Computed values

crystal & case & theory & remark & result \\
\hline
bare TiN(100) & inhibitor layer of pyridine (bound by pyridine → C5H4N* + ½ H2), 1.78 nm² cell & r2SCAN+rVV10 & this method missed its lab check on layers' densities and losses; its electronic state is in doubt & coverage at saturation, defined by site exhaustion or by further molecules gaining over 0.5 eV less than the first 4.5 molecules per nm² \\
m-ZrO$_{2}$($\bar{1}$11) hydroxylated with 4.5 bridging OH nm⁻² & inhibitor layer of (dimethylamino)trimethylsilane (bound by SiMe3(NMe2) + H* → SiC3H9* + C2H7N), 1.33 nm² supercell & r2SCAN+rVV10 & this method missed its lab check on layers' densities and losses & coverage at saturation, defined by site exhaustion or by further molecules gaining over 0.5 eV less than the first 3.0 molecules per nm² \\
OH-covered Cu$_{2}$O(100) (5.6 bridging OH per nm²), a model for native Cu oxide & inhibitor layer of aniline (bound by aniline + OH* → C6H6N* + H2O), 1.43 nm² supercell & optB88-vdW//r2SCAN+rVV10 & r2SCAN+rVV10 missed its lab check on layers' densities and losses & coverage at saturation, defined by site exhaustion or by further molecules gaining over 0.5 eV less than the first 4.9 molecules per nm² \\
amorphous Al$_{2}$O$_{3}$ with 7.2 OH per 100 Å² of surface & inhibitor layer of trichloro(propyl)silane (bound by Si(nPr)Cl3 + H* → SiC3H7Cl2* + HCl), 1.11 nm² supercell & optB88-vdW//r2SCAN+rVV10 & r2SCAN+rVV10 missed its lab check on layers' densities and losses; one patch of a glass that a learned potential made; the slab has a lower form & coverage at saturation, defined by site exhaustion or by further molecules gaining over 0.8 eV less than the first 2.7 molecules per nm² \\
methylated amorphous SiO2 (a model of SiOCH), with 2.8 Si-CH3 and 1.4 OH per nm² & inhibitor layer of pivalic acid (bound by tBuCOOH + OH* → C5H9O2* + H2O), 1.45 nm² cell & r2SCAN+rVV10 & this method missed its lab check on layers' densities and losses; another form might fill its gaps; one patch of a glass that a learned potential made; the slab may have a lower form; this layer may not form & coverage at saturation, defined by site exhaustion or by further molecules gaining over 0.6 eV less than the first 0.7 molecules per nm² \\
clean W(110) surface & inhibitor layer of butylphosphonic acid (bound by BuPO3H2 → PC4H10O3* + ½ H2), 1.48 nm² supercell & rev-vdW-DF2//r2SCAN+rVV10 & r2SCAN+rVV10 missed its lab check on layers' densities and losses; its electronic state is in doubt & coverage at saturation, defined by site exhaustion or by further molecules gaining over 2.0 eV less than the first 5.4 molecules per nm² \\
bare amorphous HfO2 & inhibitor layer of aniline (bound by aniline → C6H6N* + H*), 1.19 nm² cell & rev-vdW-DF2//r2SCAN+rVV10 & r2SCAN+rVV10 missed its lab check on layers' densities and losses; one patch of a glass that a learned potential made & coverage at saturation, defined by site exhaustion or by further molecules gaining over 0.5 eV less than the first 1.7 molecules per nm² \\
clean Cu(111) surface & inhibitor layer of butanoic acid (bound by nPrCOOH → C4H7O2* + ½ H2), 1.48 nm² supercell & r2SCAN+rVV10 & this method missed its lab check on layers' densities and losses & coverage at saturation, defined by site exhaustion or by further molecules gaining over 0.6 eV less than the first 6.1 molecules per nm² \\
(0001) surface of β-Si$_{3}$N$_{4}$ with 6.0 OH and 6.0 NH groups per square nanometre & inhibitor layer of butanal (bound by butanal + H* → C4H9O*), 1.50 nm² supercell & optB88-vdW//r2SCAN+rVV10 & r2SCAN+rVV10 missed its lab check on layers' densities and losses; the slab has a lower form; this layer may not form & coverage at saturation, defined by site exhaustion or by further molecules gaining over 0.5 eV less than the first 6.0 molecules per nm² \\
2×1-reconstructed Ge(100) with both atoms of each dimer terminated by one H apiece & inhibitor layer of (dimethylamino)trimethylsilane (bound by SiMe3(NMe2) + H* → SiC3H9* + C2H7N), 1.28 nm² supercell & HSE06-D3(BJ)//r2SCAN+rVV10 & r2SCAN+rVV10 missed its lab check on layers' densities and losses; the full layer is unfavourable at 200 °C and 100 Pa; this layer may not form & coverage at saturation, defined by site exhaustion or by further molecules gaining over 0.5 eV less than the first 2.3 molecules per nm² \\
bare Mo(110) & inhibitor layer of 1,2,4-triazole (bound by triazole → C2H3N3*), 1.54 nm² cell & rev-vdW-DF2//r2SCAN+rVV10 & r2SCAN+rVV10 missed its lab check on layers' densities and losses & coverage at saturation, defined by site exhaustion or by further molecules gaining over 2.0 eV less than the first 2.6 molecules per nm² \\
clean Ru(0001) surface & inhibitor layer of 1-octanethiol (bound by OctSH → C8H17S* + ½ H2), 1.57 nm² supercell & RPBE//r2SCAN+rVV10 & r2SCAN+rVV10 missed its lab check on layers' densities and losses & coverage at saturation, defined by site exhaustion or by further molecules gaining over 2.0 eV less than the first 5.7 molecules per nm² \\
clean Ir(111) surface & inhibitor layer of aniline (bound by aniline → aniline*), 1.59 nm² supercell & RPBE//r2SCAN+rVV10 & r2SCAN+rVV10 missed its lab check on layers' densities and losses; one more molecule would fit & coverage at saturation, defined by site exhaustion or by further molecules gaining over 1.1 eV less than the first 1.3 molecules per nm² \\